First-principles data

When Cs2LiSbI4Br2 in Pm is calculated with GGA-PBEsol (remark: doubtful: it includes the strain energy of another functional's geometry), the E_mix (ref. Cs2LiSbBr6 and Cs2LiSbI6, both Amm2) is 4.292 meV per atom.